Relaxed structures from a DFT study of W at the coincidence interface of Mo(110) with β-Si3N4(0001)

They can include metastable forms and reference structures, such as a clean host or a free molecule. Learned potentials proposed many of the starting structures, and made any amorphous part.

A slab (Mo90N64Si48W), relaxed in r2SCAN with the first 43 atoms held:
203
Lattice="0 7.7175 0 -13.6428 0 0 0 0 36.51" pbc="T T F"
N -2.222 1.028 15.489
N -11.529 1.501 15.456
N -6.637 1.457 15.515
Si -1.19 2.458 15.539
N -9.056 4.964 15.523
N -4.761 5.199 15.489
N -13.46 5.405 15.544
Si -8.401 1.648 15.637
Si -4.013 3.615 15.604
N -2.261 3.849 15.639
Si -1.586 5.47 15.646
Si -10.848 7.625 15.613
Si -7.99 6.339 15.655
N -9.079 0.025 15.752
Si -12.052 2.371 16.849
Si -2.784 0.249 16.934
Si -5.623 1.343 16.92
N -0.108 2.521 16.851
Si -5.175 6.053 16.932
N -4.514 7.683 16.855
N -8.998 2.539 17.006
N -4.45 2.666 16.996
N -11.335 4.028 17.02
Si -9.538 4.213 17.011
Si -12.49 5.491 16.966
N -6.906 6.341 17.044
N -11.491 6.929 17.059
N -2.11 6.243 17.164
Mo -10.009 7.399 18.808
Mo -0.08 2.378 18.908
Mo -10.734 2.497 18.911
Mo -8.019 2.453 18.875
Mo -2.741 2.455 18.899
Mo -0.84 5.131 18.929
Mo -3.559 5.167 18.913
Mo -12.633 7.645 18.93
Mo -7.268 7.608 18.887
Mo -5.392 2.706 18.978
Mo -6.336 5.132 18.998
Mo -1.684 7.586 19.049
Mo -4.545 7.692 19.109
Mo -11.815 4.852 19.179
Mo -9.018 5.067 19.243
N -3.858 3.056 5.546
W -2.268 2.224 5.669
Si -1.405 6.007 6.736
N -9.067 7.692 6.727
N -2.339 0.99 6.897
N -11.496 1.394 6.936
N -6.63 1.45 6.914
Si -0.527 3.358 6.898
Si -4.601 3.739 6.871
N -9.077 4.879 6.919
N -5.043 5.283 6.892
N -13.621 5.008 7.126
Si -8.212 1.436 7.171
Si -8.232 6.217 7.169
Si -10.755 7.713 7.177
N -4.608 0.016 8.299
Si -2.887 0.22 8.344
Si -5.659 1.418 8.296
Si -12.012 2.219 8.316
N -4.635 2.844 8.345
N -11.325 3.84 8.301
Si -9.583 4.043 8.286
Si -5.333 6.135 8.283
N -1.983 6.436 8.343
N -8.912 2.399 8.389
N -0.09 2.534 8.378
Si -12.414 5.19 8.383
N -7.095 6.382 8.42
N -11.355 6.634 8.367
N -2.268 3.903 9.63
Si -1.216 2.476 9.708
Si -4.051 3.715 9.738
N -2.308 1.085 9.754
N -11.614 1.381 9.811
N -6.621 1.449 9.81
N -9.088 4.855 9.804
N -13.395 5.337 9.832
N -4.814 5.302 9.769
Si -1.518 5.507 9.751
N -9.123 7.706 9.792
Si -8.371 1.602 9.863
Si -8.067 6.285 9.87
Si -10.881 7.518 9.857
N -4.556 0.027 11.217
Si -2.796 0.216 11.198
Si -5.6 1.449 11.215
Si -12.129 2.266 11.207
N -0.25 2.436 11.189
N -4.533 2.859 11.2
N -11.394 3.869 11.236
Si -9.632 4.055 11.245
Si -5.278 6.136 11.216
N -2.035 6.333 11.217
N -8.88 2.46 11.276
Si -12.433 5.289 11.271
N -7.054 6.299 11.277
N -11.358 6.687 11.292
N -2.274 1.031 12.646
N -11.618 1.431 12.648
Si -1.23 2.453 12.634
N -2.273 3.872 12.648
N -9.084 0.023 12.738
N -6.596 1.478 12.664
Si -8.359 1.632 12.722
Si -4.031 3.678 12.661
N -9.101 4.904 12.68
N -13.432 5.346 12.699
N -4.798 5.267 12.652
Si -1.562 5.482 12.683
Si -8.039 6.315 12.728
Si -10.845 7.565 12.717
N -4.56 0.005 14.116
Si -2.797 0.188 14.078
Si -5.601 1.432 14.093
Si -12.108 2.322 14.054
N -0.227 2.459 14.063
N -4.517 2.817 14.108
N -11.385 3.931 14.143
Si -9.609 4.086 14.131
Si -12.431 5.35 14.128
Si -5.277 6.107 14.096
N -2.072 6.302 14.148
N -8.867 2.481 14.154
N -7.038 6.312 14.158
N -11.358 6.75 14.17
Mo -11.741 1.157 21.086
Mo -9.004 1.202 21.11
Mo -1.758 3.776 21.105
Mo -13.568 6.318 21.148
Mo -6.294 1.241 21.184
Mo -3.562 1.245 21.162
Mo -0.847 1.193 21.208
Mo -12.669 3.71 21.193
Mo -7.19 3.77 21.232
Mo -4.474 3.813 21.184
Mo -10.841 6.347 21.19
Mo -2.661 6.338 21.179
Mo -8.093 6.413 21.231
Mo -5.404 6.361 21.187
Mo -9.903 3.725 21.252
Mo -13.573 2.465 23.394
Mo -10.84 2.468 23.404
Mo -8.106 2.48 23.422
Mo -5.372 2.493 23.407
Mo -2.656 2.498 23.402
Mo -11.759 5.054 23.41
Mo -9.029 5.064 23.431
Mo -6.299 5.059 23.419
Mo -3.564 5.067 23.401
Mo -0.835 5.051 23.394
Mo -12.655 7.618 23.406
Mo -9.943 7.636 23.399
Mo -7.205 7.642 23.4
Mo -4.473 7.64 23.413
Mo -1.747 7.632 23.392
Mo -11.754 1.196 25.629
Mo -9.023 1.2 25.642
Mo -6.293 1.206 25.641
Mo -3.561 1.203 25.63
Mo -0.836 1.201 25.624
Mo -12.661 3.769 25.632
Mo -9.934 3.77 25.634
Mo -7.201 3.775 25.643
Mo -4.473 3.777 25.641
Mo -1.744 3.772 25.627
Mo -13.573 6.344 25.63
Mo -10.843 6.346 25.643
Mo -2.653 6.346 25.633
Mo -8.115 6.35 25.645
Mo -5.382 6.354 25.639
Mo -13.571 2.485 27.871
Mo -10.844 2.489 27.879
Mo -8.116 2.488 27.88
Mo -5.381 2.486 27.879
Mo -2.653 2.485 27.873
Mo -11.754 5.058 27.874
Mo -9.023 5.063 27.882
Mo -6.293 5.059 27.88
Mo -3.564 5.058 27.875
Mo -0.836 5.059 27.875
Mo -12.663 7.633 27.875
Mo -9.937 7.632 27.878
Mo -7.204 7.634 27.881
Mo -4.475 7.63 27.877
Mo -1.748 7.631 27.874
Mo -11.756 1.202 30.003
Mo -9.026 1.203 30.006
Mo -6.293 1.199 30.003
Mo -3.562 1.202 30.005
Mo -0.837 1.202 30.003
Mo -12.661 3.774 30.005
Mo -9.937 3.772 30.005
Mo -7.202 3.775 30.004
Mo -4.47 3.774 30.003
Mo -1.742 3.774 29.999
Mo -13.572 6.345 30.002
Mo -10.844 6.348 30.007
Mo -8.117 6.344 30.005
Mo -5.383 6.347 30.004
Mo -2.655 6.348 30.001

A slab (Mo90N64Si48), relaxed in r2SCAN with the first 43 atoms held:
202
Lattice="0 7.7175 0 -13.6428 0 0 0 0 36.51" pbc="T T F"
N -2.222 1.028 15.489
N -11.529 1.501 15.456
N -6.637 1.457 15.515
Si -1.19 2.458 15.539
N -9.056 4.964 15.523
N -4.761 5.199 15.489
N -13.46 5.405 15.544
Si -8.401 1.648 15.637
Si -4.013 3.615 15.604
N -2.261 3.849 15.639
Si -1.586 5.47 15.646
Si -10.848 7.625 15.613
Si -7.99 6.339 15.655
N -9.079 0.025 15.752
Si -12.052 2.371 16.849
Si -2.784 0.249 16.934
Si -5.623 1.343 16.92
N -0.108 2.521 16.851
Si -5.175 6.053 16.932
N -4.514 7.683 16.855
N -8.998 2.539 17.006
N -4.45 2.666 16.996
N -11.335 4.028 17.02
Si -9.538 4.213 17.011
Si -12.49 5.491 16.966
N -6.906 6.341 17.044
N -11.491 6.929 17.059
N -2.11 6.243 17.164
Mo -10.009 7.399 18.808
Mo -0.08 2.378 18.908
Mo -10.734 2.497 18.911
Mo -8.019 2.453 18.875
Mo -2.741 2.455 18.899
Mo -0.84 5.131 18.929
Mo -3.559 5.167 18.913
Mo -12.633 7.645 18.93
Mo -7.268 7.608 18.887
Mo -5.392 2.706 18.978
Mo -6.336 5.132 18.998
Mo -1.684 7.586 19.049
Mo -4.545 7.692 19.109
Mo -11.815 4.852 19.179
Mo -9.018 5.067 19.243
N -2.686 3.135 6.478
Si -1.32 6.192 6.701
N -9.101 7.685 6.711
N -11.535 1.37 6.928
N -6.672 1.428 6.911
N -9.085 4.891 6.913
N -4.686 5.302 6.899
Si -4.125 3.807 7.089
Si -8.234 6.228 7.146
Si -10.804 7.68 7.144
Si -8.256 1.434 7.15
N -2.179 1.808 7.193
N -0.293 4.791 7.222
Si -1.179 3.247 7.423
N -4.538 0.123 8.22
Si -5.202 6.19 8.227
Si -2.829 0.549 8.295
Si -5.689 1.453 8.277
Si -12.041 2.204 8.301
N -11.362 3.827 8.256
Si -9.617 4.045 8.261
Si -12.526 5.103 8.329
N -7.018 6.346 8.348
N -11.429 6.587 8.316
N -1.909 6.699 8.292
N -8.946 2.398 8.375
N -4.666 2.868 8.404
N -0.081 2.506 8.542
N -2.233 3.95 9.502
Si -1.508 5.638 9.681
N -9.119 7.673 9.735
N -11.6 1.366 9.806
N -6.636 1.45 9.8
Si -8.394 1.589 9.838
Si -4.062 3.748 9.772
N -9.082 4.848 9.776
N -13.411 5.357 9.825
N -4.765 5.359 9.761
Si -8.032 6.263 9.815
Si -10.898 7.484 9.813
N -2.329 1.167 9.868
Si -1.184 2.473 9.852
N -4.57 0.052 11.218
Si -2.814 0.231 11.227
Si -5.614 1.467 11.206
Si -12.099 2.259 11.206
N -4.549 2.892 11.213
N -11.389 3.871 11.211
Si -9.626 4.055 11.222
Si -5.276 6.16 11.209
N -7.05 6.29 11.249
N -2.041 6.352 11.202
N -8.889 2.448 11.261
N -0.221 2.452 11.281
Si -12.433 5.291 11.251
N -11.352 6.681 11.276
N -2.276 3.876 12.626
N -4.795 5.287 12.648
N -9.079 0.018 12.72
N -2.28 1.035 12.677
N -11.602 1.429 12.652
N -6.599 1.49 12.66
Si -8.364 1.632 12.711
Si -1.233 2.452 12.681
Si -4.038 3.697 12.672
N -9.094 4.897 12.665
N -13.429 5.353 12.688
Si -1.556 5.49 12.665
Si -8.037 6.31 12.707
Si -10.839 7.559 12.703
N -4.564 0.008 14.121
Si -2.801 0.181 14.091
Si -5.604 1.437 14.09
Si -12.1 2.322 14.053
N -0.221 2.463 14.086
N -4.521 2.825 14.109
N -11.383 3.933 14.134
Si -9.605 4.087 14.123
Si -12.431 5.353 14.121
Si -5.282 6.113 14.097
N -7.042 6.312 14.149
N -2.072 6.297 14.142
N -8.868 2.479 14.15
N -11.354 6.75 14.164
Mo -11.741 1.158 21.086
Mo -9.004 1.203 21.11
Mo -1.758 3.777 21.105
Mo -13.568 6.319 21.148
Mo -6.294 1.242 21.184
Mo -3.562 1.246 21.162
Mo -0.847 1.194 21.208
Mo -12.668 3.711 21.194
Mo -7.189 3.771 21.232
Mo -4.474 3.814 21.184
Mo -10.84 6.348 21.19
Mo -2.661 6.339 21.179
Mo -8.093 6.414 21.231
Mo -5.403 6.361 21.187
Mo -9.902 3.726 21.252
Mo -13.572 2.466 23.394
Mo -10.839 2.47 23.404
Mo -8.105 2.481 23.422
Mo -5.372 2.494 23.407
Mo -2.655 2.5 23.402
Mo -11.758 5.056 23.41
Mo -9.028 5.065 23.431
Mo -6.298 5.06 23.419
Mo -3.564 5.068 23.401
Mo -0.834 5.052 23.394
Mo -12.654 7.62 23.406
Mo -9.942 7.638 23.399
Mo -7.204 7.644 23.4
Mo -4.472 7.641 23.413
Mo -1.746 7.633 23.392
Mo -11.752 1.198 25.629
Mo -9.022 1.202 25.642
Mo -6.292 1.208 25.641
Mo -3.56 1.205 25.63
Mo -0.834 1.203 25.624
Mo -12.659 3.771 25.632
Mo -9.933 3.772 25.634
Mo -7.2 3.777 25.643
Mo -4.471 3.779 25.641
Mo -1.743 3.774 25.627
Mo -13.572 6.346 25.63
Mo -10.841 6.348 25.643
Mo -2.652 6.348 25.633
Mo -8.114 6.352 25.645
Mo -5.381 6.356 25.639
Mo -13.57 2.488 27.871
Mo -10.842 2.491 27.879
Mo -8.115 2.49 27.88
Mo -5.38 2.489 27.879
Mo -2.652 2.488 27.873
Mo -11.752 5.06 27.874
Mo -9.021 5.065 27.883
Mo -6.292 5.062 27.88
Mo -3.563 5.061 27.875
Mo -0.835 5.061 27.875
Mo -12.662 7.635 27.875
Mo -9.935 7.634 27.878
Mo -7.202 7.637 27.881
Mo -4.474 7.633 27.877
Mo -1.746 7.634 27.874
Mo -11.755 1.204 30.004
Mo -9.024 1.206 30.006
Mo -6.292 1.202 30.003
Mo -3.56 1.205 30.005
Mo -0.835 1.205 30.004
Mo -12.659 3.777 30.005
Mo -9.935 3.775 30.005
Mo -7.2 3.777 30.004
Mo -4.468 3.777 30.003
Mo -1.74 3.777 29.999
Mo -13.571 6.348 30.002
Mo -8.115 6.347 30.005
Mo -5.382 6.349 30.004
Mo -10.842 6.351 30.007
Mo -2.653 6.351 30.001

A slab (Mo90N64Si48W), relaxed in r2SCAN with the first 43 atoms held:
203
Lattice="0 7.7175 0 -13.6428 0 0 0 0 36.51" pbc="T T F"
N -2.222 1.028 15.489
N -11.529 1.501 15.456
N -6.637 1.457 15.515
Si -1.19 2.458 15.539
N -9.056 4.964 15.523
N -4.761 5.199 15.489
N -13.46 5.405 15.544
Si -8.401 1.648 15.637
Si -4.013 3.615 15.604
N -2.261 3.849 15.639
Si -1.586 5.47 15.646
Si -10.848 7.625 15.613
Si -7.99 6.339 15.655
N -9.079 0.025 15.752
Si -12.052 2.371 16.849
Si -2.784 0.249 16.934
Si -5.623 1.343 16.92
N -0.108 2.521 16.851
Si -5.175 6.053 16.932
N -4.514 7.683 16.855
N -8.998 2.539 17.006
N -4.45 2.666 16.996
N -11.335 4.028 17.02
Si -9.538 4.213 17.011
Si -12.49 5.491 16.966
N -6.906 6.341 17.044
N -11.491 6.929 17.059
N -2.11 6.243 17.164
Mo -10.009 7.399 18.808
Mo -0.08 2.378 18.908
Mo -10.734 2.497 18.911
Mo -8.019 2.453 18.875
Mo -2.741 2.455 18.899
Mo -0.84 5.131 18.929
Mo -3.559 5.167 18.913
Mo -12.633 7.645 18.93
Mo -7.268 7.608 18.887
Mo -5.392 2.706 18.978
Mo -6.336 5.132 18.998
Mo -1.684 7.586 19.049
Mo -4.545 7.692 19.109
Mo -11.815 4.852 19.179
Mo -9.018 5.067 19.243
N -2.323 4.275 6.608
N -9.235 0.087 6.694
W -0.131 1.103 6.677
Si -11.191 7.491 6.687
Si -0.746 3.495 6.806
N -4.905 5.334 6.844
N -1.696 7.64 6.759
N -6.711 1.485 6.916
N -9.155 4.971 6.927
N -11.873 1.382 7.03
Si -8.306 1.457 7.144
Si -3.955 4.065 7.089
N -0.036 5.1 7.1
Si -1.586 5.874 7.101
Si -8.392 6.369 7.142
N -4.569 0.068 8.19
Si -5.631 1.498 8.194
N -4.423 2.856 8.247
Si -5.371 6.162 8.209
Si -2.831 0.06 8.325
N -0.242 2.526 8.318
N -11.394 3.927 8.304
Si -9.621 4.116 8.276
N -7.131 6.417 8.344
N -11.477 6.727 8.342
Si -12.033 2.349 8.418
N -8.996 2.453 8.366
Si -12.47 5.301 8.356
N -2.272 6.19 8.625
N -2.264 0.99 9.71
N -6.59 1.529 9.744
N -4.893 5.272 9.733
N -9.123 0.027 9.759
N -11.619 1.442 9.817
Si -8.373 1.647 9.811
Si -1.264 2.418 9.775
Si -4.071 3.7 9.771
N -2.294 3.817 9.8
N -9.113 4.896 9.8
N -13.444 5.309 9.85
Si -8.077 6.321 9.826
Si -10.895 7.548 9.765
Si -1.566 5.4 9.932
N -4.571 0.009 11.174
Si -2.813 0.177 11.199
Si -5.616 1.44 11.183
Si -12.12 2.289 11.236
N -0.25 2.415 11.204
N -4.545 2.841 11.209
N -11.397 3.893 11.246
Si -9.63 4.077 11.236
Si -5.312 6.119 11.19
N -11.376 6.729 11.248
N -8.87 2.482 11.254
Si -12.434 5.318 11.264
N -7.072 6.32 11.251
N -2.062 6.305 11.322
N -2.289 1.028 12.632
N -6.601 1.467 12.644
N -4.819 5.258 12.636
N -9.091 0.033 12.723
N -11.608 1.444 12.655
Si -8.365 1.64 12.7
Si -1.237 2.446 12.652
Si -4.039 3.673 12.669
N -2.276 3.864 12.696
N -9.103 4.915 12.677
N -13.427 5.349 12.71
Si -8.048 6.328 12.713
Si -10.848 7.57 12.692
Si -1.556 5.47 12.753
N -4.566 0.001 14.102
Si -2.808 0.192 14.08
Si -5.612 1.427 14.082
Si -12.102 2.326 14.061
N -8.861 2.483 14.146
N -0.224 2.45 14.067
N -4.526 2.812 14.11
N -11.38 3.933 14.149
Si -9.603 4.089 14.127
Si -12.421 5.355 14.131
Si -5.286 6.101 14.088
N -7.044 6.316 14.149
N -2.079 6.309 14.18
N -11.355 6.757 14.159
Mo -11.741 1.158 21.085
Mo -9.004 1.202 21.11
Mo -1.758 3.776 21.105
Mo -13.568 6.318 21.148
Mo -6.294 1.241 21.184
Mo -3.562 1.245 21.162
Mo -0.847 1.194 21.208
Mo -12.668 3.71 21.193
Mo -7.189 3.77 21.232
Mo -4.474 3.814 21.184
Mo -10.84 6.347 21.19
Mo -2.661 6.339 21.179
Mo -8.093 6.414 21.231
Mo -5.403 6.361 21.187
Mo -9.902 3.726 21.252
Mo -13.572 2.465 23.394
Mo -10.839 2.469 23.404
Mo -8.106 2.48 23.422
Mo -5.372 2.494 23.407
Mo -2.655 2.499 23.402
Mo -11.758 5.055 23.41
Mo -9.028 5.064 23.431
Mo -6.298 5.06 23.419
Mo -3.564 5.068 23.401
Mo -0.835 5.052 23.394
Mo -12.654 7.619 23.406
Mo -9.942 7.637 23.399
Mo -7.204 7.643 23.4
Mo -4.472 7.64 23.413
Mo -1.747 7.633 23.392
Mo -11.753 1.197 25.629
Mo -9.022 1.201 25.642
Mo -6.292 1.207 25.641
Mo -3.56 1.204 25.629
Mo -0.835 1.202 25.624
Mo -12.66 3.77 25.632
Mo -9.933 3.771 25.634
Mo -7.201 3.776 25.643
Mo -4.472 3.778 25.641
Mo -1.743 3.773 25.627
Mo -13.572 6.345 25.63
Mo -10.842 6.347 25.643
Mo -2.652 6.347 25.633
Mo -8.114 6.351 25.645
Mo -5.381 6.355 25.639
Mo -13.57 2.486 27.871
Mo -10.843 2.49 27.879
Mo -8.115 2.489 27.879
Mo -5.38 2.487 27.878
Mo -2.652 2.487 27.873
Mo -11.753 5.059 27.874
Mo -9.021 5.064 27.882
Mo -6.292 5.06 27.88
Mo -3.563 5.06 27.875
Mo -0.835 5.06 27.875
Mo -12.662 7.634 27.875
Mo -9.935 7.633 27.878
Mo -7.203 7.635 27.881
Mo -4.474 7.631 27.877
Mo -1.746 7.632 27.874
Mo -11.755 1.203 30.003
Mo -9.024 1.204 30.006
Mo -6.292 1.201 30.003
Mo -3.56 1.203 30.005
Mo -0.836 1.204 30.003
Mo -12.659 3.776 30.005
Mo -9.935 3.774 30.005
Mo -7.201 3.776 30.004
Mo -4.469 3.775 30.003
Mo -1.741 3.776 29.999
Mo -13.571 6.346 30.002
Mo -10.842 6.35 30.007
Mo -8.115 6.346 30.005
Mo -5.382 6.348 30.004
Mo -2.653 6.349 30.001

A slab (Mo90N64Si48W, net moment 2 μB), relaxed in r2SCAN with the first 43 atoms held:
203
Lattice="0 7.7175 0 -13.6428 0 0 0 0 36.51" pbc="T T F"
N -2.222 1.028 15.489
N -11.529 1.501 15.456
N -6.637 1.457 15.515
Si -1.19 2.458 15.539
N -9.056 4.964 15.523
N -4.761 5.199 15.489
N -13.46 5.405 15.544
Si -8.401 1.648 15.637
Si -4.013 3.615 15.604
N -2.261 3.849 15.639
Si -1.586 5.47 15.646
Si -10.848 7.625 15.613
Si -7.99 6.339 15.655
N -9.079 0.025 15.752
Si -12.052 2.371 16.849
Si -2.784 0.249 16.934
Si -5.623 1.343 16.92
N -0.108 2.521 16.851
Si -5.175 6.053 16.932
N -4.514 7.683 16.855
N -8.998 2.539 17.006
N -4.45 2.666 16.996
N -11.335 4.028 17.02
Si -9.538 4.213 17.011
Si -12.49 5.491 16.966
N -6.906 6.341 17.044
N -11.491 6.929 17.059
N -2.11 6.243 17.164
Mo -10.009 7.399 18.808
Mo -0.08 2.378 18.908
Mo -10.734 2.497 18.911
Mo -8.019 2.453 18.875
Mo -2.741 2.455 18.899
Mo -0.84 5.131 18.929
Mo -3.559 5.167 18.913
Mo -12.633 7.645 18.93
Mo -7.268 7.608 18.887
Mo -5.392 2.706 18.978
Mo -6.336 5.132 18.998
Mo -1.684 7.586 19.049
Mo -4.545 7.692 19.109
Mo -11.815 4.852 19.179
Mo -9.018 5.067 19.243
W -0.099 1.141 6.532
N -2.324 4.29 6.608
N -9.235 0.088 6.698
Si -11.17 7.508 6.706
Si -0.757 3.51 6.829
N -4.913 5.334 6.845
N -1.712 7.685 6.821
N -6.711 1.482 6.915
N -9.159 4.975 6.926
N -11.855 1.392 7.033
Si -8.304 1.461 7.149
Si -3.955 4.072 7.093
N -0.039 5.107 7.111
Si -1.588 5.901 7.109
Si -8.389 6.369 7.146
N -4.575 0.067 8.195
Si -5.629 1.495 8.195
N -4.423 2.857 8.245
Si -5.37 6.166 8.213
Si -2.828 0.06 8.317
N -0.234 2.498 8.304
N -11.392 3.935 8.305
Si -9.621 4.12 8.278
N -7.133 6.418 8.348
N -11.475 6.734 8.346
Si -12.037 2.359 8.413
N -8.992 2.459 8.367
Si -12.468 5.307 8.364
N -2.286 6.182 8.634
N -2.268 0.983 9.712
N -6.591 1.532 9.745
N -4.896 5.268 9.735
N -9.122 0.033 9.761
N -11.62 1.449 9.815
Si -8.371 1.652 9.813
Si -1.268 2.404 9.762
Si -4.071 3.697 9.77
N -2.292 3.808 9.795
N -9.114 4.901 9.801
Si -8.078 6.325 9.829
Si -10.895 7.557 9.77
N -13.446 5.313 9.852
Si -1.571 5.395 9.933
N -4.573 0.007 11.177
Si -2.814 0.173 11.197
Si -5.616 1.439 11.183
Si -12.121 2.291 11.235
N -0.25 2.413 11.195
N -4.545 2.839 11.209
N -11.398 3.896 11.248
Si -9.631 4.08 11.238
Si -5.313 6.117 11.191
N -11.377 6.733 11.249
N -8.87 2.485 11.256
Si -12.435 5.321 11.266
N -7.073 6.322 11.253
N -2.066 6.299 11.325
N -2.288 1.025 12.631
N -6.601 1.467 12.644
Si -1.237 2.444 12.646
N -4.82 5.255 12.637
N -9.092 0.035 12.724
N -11.609 1.447 12.655
Si -8.364 1.641 12.701
Si -4.039 3.671 12.669
N -2.276 3.861 12.696
N -9.105 4.917 12.679
N -13.428 5.35 12.711
Si -8.048 6.33 12.714
Si -10.849 7.572 12.693
Si -1.558 5.468 12.754
N -4.566 0 14.103
Si -2.807 0.192 14.079
Si -5.612 1.427 14.082
Si -12.103 2.327 14.061
N -8.861 2.484 14.147
N -0.225 2.45 14.065
N -4.526 2.812 14.111
Si -9.604 4.089 14.127
Si -12.421 5.355 14.131
Si -5.286 6.101 14.088
N -7.044 6.317 14.15
N -11.381 3.933 14.15
N -2.08 6.308 14.181
N -11.356 6.758 14.159
Mo -11.741 1.158 21.086
Mo -9.004 1.203 21.11
Mo -1.758 3.777 21.105
Mo -13.568 6.319 21.148
Mo -6.294 1.242 21.184
Mo -3.562 1.246 21.162
Mo -0.847 1.194 21.208
Mo -12.668 3.711 21.194
Mo -7.189 3.771 21.232
Mo -4.474 3.814 21.184
Mo -10.84 6.348 21.191
Mo -2.661 6.339 21.179
Mo -8.093 6.414 21.231
Mo -5.403 6.362 21.187
Mo -9.902 3.726 21.252
Mo -13.572 2.466 23.394
Mo -10.839 2.47 23.404
Mo -8.106 2.481 23.422
Mo -5.372 2.494 23.407
Mo -2.655 2.5 23.402
Mo -11.758 5.056 23.41
Mo -9.028 5.065 23.431
Mo -6.298 5.06 23.419
Mo -3.564 5.068 23.401
Mo -0.835 5.052 23.394
Mo -12.654 7.62 23.407
Mo -9.943 7.638 23.399
Mo -7.204 7.644 23.4
Mo -4.472 7.641 23.413
Mo -1.747 7.634 23.392
Mo -11.753 1.198 25.629
Mo -9.022 1.202 25.642
Mo -6.292 1.208 25.641
Mo -3.56 1.205 25.63
Mo -0.835 1.203 25.624
Mo -12.66 3.772 25.632
Mo -9.933 3.772 25.634
Mo -7.201 3.777 25.643
Mo -4.472 3.78 25.641
Mo -1.743 3.774 25.627
Mo -13.572 6.346 25.63
Mo -10.842 6.348 25.643
Mo -2.652 6.348 25.633
Mo -8.114 6.352 25.645
Mo -5.381 6.356 25.639
Mo -13.57 2.488 27.871
Mo -10.842 2.491 27.879
Mo -8.115 2.49 27.88
Mo -5.38 2.489 27.879
Mo -2.652 2.488 27.873
Mo -11.753 5.061 27.874
Mo -9.021 5.065 27.883
Mo -6.292 5.062 27.88
Mo -3.563 5.061 27.875
Mo -0.835 5.061 27.875
Mo -12.662 7.635 27.875
Mo -9.935 7.635 27.878
Mo -7.203 7.637 27.881
Mo -4.474 7.633 27.877
Mo -1.747 7.634 27.874
Mo -11.755 1.205 30.004
Mo -9.024 1.206 30.006
Mo -6.292 1.202 30.003
Mo -3.56 1.205 30.005
Mo -0.836 1.205 30.004
Mo -12.659 3.777 30.005
Mo -9.935 3.776 30.005
Mo -7.201 3.778 30.004
Mo -4.469 3.777 30.003
Mo -1.741 3.777 30
Mo -13.571 6.348 30.002
Mo -8.115 6.347 30.005
Mo -5.382 6.35 30.004
Mo -10.842 6.351 30.007
Mo -2.653 6.351 30.002
